Ti5NbRh2 (P-4m2) by PET-OMAD-S (machine-learned potential) → formation energy per atom -0.43 eV atom⁻¹
K2NiF4-type Ca2SiO4 (I4/mmm, no. 139) by r2SCAN+D4 → frequency of the lowest Γ-point optical mode (negative values denote imaginary frequencies) 204.5 cm^-1, average high-frequency dielectric constant 3.499, polarization-averaged long-wavelength refractive index 1.871, birefringence n∥ − n⊥ relative to the optic axis 0.007 [lab value: Ca2SiO4 (larnite): refractive index 1.715 (at 589 nm, single tabulated value); Ca2SiO4 (β, P21/c): size of the birefringence 0.016]
NbCu (P63/mmc, no. 194) by r2SCAN+SOC → V/N 16.3 Å^3/atom
HgBe3S3Se (R3m), +2% uniaxial strain along [11-20], other dimensions held by r2SCAN → strain-induced change in total energy 2.734 meV per atom, uniaxial stress (+ tensile, − compressive) 2.429 GPa
BaGeS2 (Pm, no. 6) by PBEsol → shear modulus (VRH average) 24.31 GPa, Hill-averaged Young's modulus 61.57 GPa, polycrystalline Poisson's ratio ν (Hill average) 0.267, longitudinal sound velocity vl (polycrystalline) 4.128 km/s, vt (polycrystal) 2.329 km/s
ZrVCu2Ge4 (P4mm) by PET-OMAD-S (machine-learned potential) → formation energy per atom -0.36 eV atom⁻¹
HfNbP2 (R3m) by PBEsol → formation energy per atom -1.11 eV atom⁻¹
ScZrTaO6 (P42nm, no. 102), +1.2% biaxial strain in the (001) plane by HSE06 → strain perpendicular to the (001) plane -0.710 %